Calculated properties

formula  system  functional  remark  result
decomposition of HCHO* to HCO* + H* on the (110) surface of molybdenum precovered with ethylbenzene at 1.7 molecules per square nanometer  1.75 nm² cell, PhEt: ethylbenzene  optB88-vdW//rev-vdW-DF2  the same calculation in rev-vdW-DF2 missed its lab check on clean surfaces' barriers; the search may have missed a lower arrangement of the layer  activation energy from the adsorbed reactant 0.41 eV; Ea,rev (from separately adsorbed products) 0.89 eV
the reaction Hf(CH3O)(MeCp)(CH3)* → Hf(CH3O)(CH3)* + (MeCp)* on Si-terminated HfSi(210) (axes b < c < a)  -  r²SCAN+rVV10//rev-vdW-DF2  the same calculation in rev-vdW-DF2 missed its lab check; the barrier may be too low, as DFT didn't follow the whole path; a much lower path may exist  activation energy from the adsorbed reactant 2.13 eV
the reaction Al(CH3)BrCl* → AlBrCl* + CH3* on Al-terminated D023-ZrAl3(110)  -  optB88-vdW//rev-vdW-DF2  the same calculation in rev-vdW-DF2 missed its lab check  activation energy from the adsorbed reactant 0.35 eV; TS energy vs. gas-phase reactant -1.62 eV
Si2H6* → SiH3SiH2* + H* on Ru(10-15) precovered with 8.9 O/nm²  1.35 nm² cell  optB88-vdW//rev-vdW-DF2  the same calculation in rev-vdW-DF2 missed its lab check on clean surfaces' barriers; it may split as it lands; the search may have missed a lower arrangement of the layer; the barrier may be too low, as DFT didn't follow the whole path  activation energy from the adsorbed reactant 0.05 eV
Hf(NH3)I* → HfI* + NH3* on Hf/N-terminated HfN(100)  -  r²SCAN+rVV10//rev-vdW-DF2  the same calculation in rev-vdW-DF2 missed its lab check; the saddle is mainly another motion than the bond's breaking  activation energy from the adsorbed reactant 0.84 eV
RhCl(PF3)* dissociation into RhCl* and PF3* on Rh(100)  -  r²SCAN+rVV10//rev-vdW-DF2  the same calculation in rev-vdW-DF2 missed its lab check; an earlier saddle may be higher  activation energy from the adsorbed reactant 0.00 eV
breakdown of CCHCHCC already adsorbed on Al/Ru-terminated RuAl(110) into CCHCHC* and adsorbed C  -  optB88-vdW//rev-vdW-DF2  the same calculation in rev-vdW-DF2 missed its lab check  activation energy from the adsorbed reactant 1.31 eV
surface reaction AlHCl2* → AlHCl* + Cl* over η2-CuAl(001) (Al/Cu termination, b < c < a setting)  -  optB88-vdW//rev-vdW-DF2  the same calculation in rev-vdW-DF2 missed its lab check  activation energy from the adsorbed reactant 0.36 eV; TS energy vs. gas-phase reactant -1.79 eV
the reaction SiH2I2* → SiHI2* + H* on Ru/Si-terminated CsCl-type RuSi(110) precovered with 14.4 Si per nm²  0.97 nm² cell  RPBE//rev-vdW-DF2  the surface itself rearranges; the reactant is unbound in this method, so this means little  activation energy from the adsorbed reactant 0.68 eV
SiHCl3* → SiHCl2* + Cl* on Ni/Si-terminated NiSi(111) with 0.6 iPr-dad per nm²  1.54 nm² cell, iPr-dad: 1,4-diisopropyl-1,4-diazabutadiene  r²SCAN+rVV10//rev-vdW-DF2  the same calculation in rev-vdW-DF2 missed its lab check on clean surfaces' barriers; the path may rise further; only an estimate, as no saddle converged  activation energy from the adsorbed reactant 0.22 eV; Ea,rev (from separately adsorbed products) 1.93 eV
reaction Al(dmap)(CH3)* → Al(dmap)* + CH3* on Al/Ni-terminated NiAl(110) precovered with 3.2 Al(CH3) per nm²  0.94 nm² cell, dmap: 1-dimethylamino-2-propoxide  rev-vdW-DF2  this method missed its lab check on clean surfaces' barriers  activation energy from the adsorbed reactant 1.09 eV; Ea,rev (from separately adsorbed products) 0.48 eV; transition-state energy relative to that on the clean surface, both referenced to the gas phase 0.03 eV
decomposition of SiH3CH3* to CH3* + SiH3* on t-MoSi2(112) with Si termination and a precoverage of 12.1 O/nm²  1.24 nm² cell  rev-vdW-DF2  this method missed its lab check on clean surfaces' barriers; the surface itself rearranges; the layer has a lower arrangement that the search missed; may include a further rebuilding of the surface; only an estimate, as no saddle converged  activation energy from the adsorbed reactant 1.32 eV
reaction IrCp(CO)2* → IrCp(CO)* + CO* on Ir(111)  -  RPBE//rev-vdW-DF2  an adsorbate's ring lies on the surface, and has nearly left its metal; the top lies below the separated reactants or products  activation energy from the adsorbed reactant -0.06 eV
the reaction HCl* → Cl* + H* on Si-terminated NbSi2(10-12) precovered with 9.1 Cl per nm²  1.53 nm² cell  optB88-vdW//rev-vdW-DF2  the same calculation in rev-vdW-DF2 missed its lab check on clean surfaces' barriers; the surface itself rearranges; the layer rearranges into a lower form than its reference; the layer has a lower arrangement that the search missed; counts from the reactant's rearranged layer; the search may have missed a lower arrangement of the layer; may include a further rebuilding of the surface  activation energy from the adsorbed reactant 0.93 eV
the reaction Al(CH3)2Cl* → Al(CH3)2* + Cl* on Al/Sc-terminated Al3Sc(111) precovered with 16.4 Al per nm²  1.16 nm² cell  r²SCAN+rVV10//rev-vdW-DF2  the same calculation in rev-vdW-DF2 missed its lab check on clean surfaces' barriers; the surface itself rearranges; an adsorbed state may be short-lived  activation energy from the adsorbed reactant 0.44 eV
the reaction AlI3* → AlI2* + I* on Al-terminated Al3Ta(110) precovered with 7.2 Br per nm²  1.4 nm² cell  optB88-vdW//rev-vdW-DF2  the same calculation in rev-vdW-DF2 missed its lab check on clean surfaces' barriers; the surface itself rearranges; the layer rearranges into a lower form than its reference; an adsorbed state may be short-lived; the layer has a lower arrangement that the search missed; counts from the reactant's rearranged layer; may include a further rebuilding of the surface  activation energy from the adsorbed reactant 0.83 eV
SiH3CH3(a) → SiH2CH3(a) + H(a) on Si-terminated C54-TiSi2(111) with 8.8 atoms/nm² of predeposited Si  1.36 nm² cell  RPBE//rev-vdW-DF2  the reactant is unbound in this method, so this means little  activation energy from the adsorbed reactant 0.98 eV
reaction Ni(CH2CHCH2)(Cp)* → Ni(CH2CHCH2)* + (Cp)* on Ni-terminated δ-Ni2Si(100) (axes b < a < c) precovered with 3.8 Cl per nm²  1.05 nm² cell  optB88-vdW//rev-vdW-DF2  the same calculation in rev-vdW-DF2 missed its lab check on clean surfaces' barriers; the layer rearranges into a higher form than its reference, and a lower one may exist; close to its periodic image, so may depend on the cell's size; DFT didn't follow the whole path  activation energy from the adsorbed reactant 0.41 eV; TS energy vs. gas-phase reactant -1.88 eV; transition-state energy relative to that on the clean surface, both referenced to the gas phase 0.94 eV
cleavage of SiH2Cl2* into SiHCl2* + H* on a Mo3Si(110) slab terminated by Si and pre-covered by 3.7 N(CH3)2 per nm²  1.35 nm² cell  rev-vdW-DF2  this method missed its lab check on clean surfaces' barriers; the layer rearranges into a higher form than its reference, and a lower one may exist; the search may have missed a lower arrangement of the layer  activation energy from the adsorbed reactant 0.28 eV; Ea,rev (from separately adsorbed products) 0.14 eV; TS energy vs. gas-phase reactant -0.92 eV; transition-state energy relative to that on the clean surface, both referenced to the gas phase 0.49 eV
surface reaction cyclo[CH(SiH)CHCHCHCH](ads) → cyclo[CH(Si)CHCHCHCH](ads) + H(ads) on Ti5Si3(0001) with mixed Si/Ti termination  -  r²SCAN+rVV10//rev-vdW-DF2  the same calculation in rev-vdW-DF2 missed its lab check; run without spin, with rev-vdW-DF2's change with spin added; the program warned about an electronic state; the barrier may be too low, as DFT didn't follow the whole path; the barrier may be far too high, as the path may not begin at the reactant's lowest pose  activation energy from the adsorbed reactant 0.66 eV
the reaction PH2* → PH* + H* on Co/Si-terminated CoSi2(110)  -  r²SCAN+rVV10//rev-vdW-DF2  the same calculation in rev-vdW-DF2 missed its lab check  activation energy from the adsorbed reactant 0.43 eV
reaction Cu(cyclo[CCHCHCHCH])(P(CH3)3)* → Cu(P(CH3)3)* + cyclo[CCHCHCHCH]* on Al/Cu-terminated θ-CuAl2(101)  -  optB88-vdW//rev-vdW-DF2  the same calculation in rev-vdW-DF2 missed its lab check  activation energy from the adsorbed reactant 0.11 eV
opening of the adsorbed cyclo[C(CH)CCCHCH] ring into CHC(C)CHCHC* on Al-terminated Ni2Al3(10-11)  -  RPBE//rev-vdW-DF2  the saddle has no imaginary mode on a rigid slab; the barrier may be too low, as DFT didn't follow the whole path  activation energy from the adsorbed reactant 1.34 eV
surface reaction H2O(ads) → OH(ads) + H(ads) on Al/Rh-terminated RhAl(110) initially covered with AlCl at 3.0 per nm²  1.01 nm² cell  rev-vdW-DF2  this method missed its lab check on clean surfaces' barriers; the search may have missed a lower arrangement of the layer  activation energy from the adsorbed reactant 0.68 eV; Ea,rev (from separately adsorbed products) 1.05 eV; transition-state energy relative to that on the clean surface, both referenced to the gas phase 0.00 eV